First-principles data

r²SCAN run on AuPt₉Fe₂ [P4/mmm, #123] finished: shear modulus = 73.0 GPa, Young's modulus = 199 GPa, Poisson's ratio (μ) = 0.36, calculated density = 19 g/cm³, K = 241 GPa, universal elastic anisotropy index = 0.38
r²SCAN run on AlY₂LiO [P4/mmm, #123] finished: V_zz at the Li nucleus = -0.16 ×10²¹ V/m², η of the EFG at Li = 0.00, abs(C_Q) for Li = 0.158 MHz, highest-frequency Li NQR line = 0.079 MHz, V_zz at the Y nucleus = -2.27 ×10²¹ V/m², η of the EFG at Y = 0.03